Calculated properties

At the r2SCAN meta-GGA level, an O atom (bonded to 2 In, 1 Ga and 1 Zn; 3.36 Å from the defect) at interstitial H (charge -1; as a hydroxyl; nearest metals Zn at 2.3 Å, Ga at 2.5 Å, Zn at 2.8 Å, Ga at 2.9 Å and Ga at 3.2 Å) in non-crystalline InGaZnO4 (remark: such values missed their lab check; a learned potential made the glass; it may ionize in a larger cell; metals trap two of the electrons, and in HSE06 such forms are almost never as stable as charge +1; includes a lasting rearrangement of the glass) shows a ¹⁷O QCC (C_Q) of 1.01 MHz and a quadrupolar asymmetry parameter ηQ of 0.60.